| Formula | System | Functional | Remark | Shortest W-Mo distance [Å] | Shortest W-W distance [Å] | Bader charge of the W solute [e] | Expansion normal to the boundary, relative to the clean one [Å] |
|---|---|---|---|---|---|---|---|
| Σ17 (530)[001] symmetric tilt boundary in bcc molybdenum containing tungsten impurities | substituting for Mo, 3.46 solute atoms per nm² | r2SCAN meta-GGA | the solute's site lies off the boundary plane | 2.68 | 3.15 | -0.11 | 0.01 |